Ag4Si2TeSe5 (space group Cm) | PBEsol | heat of formation -0.17 eV atom⁻¹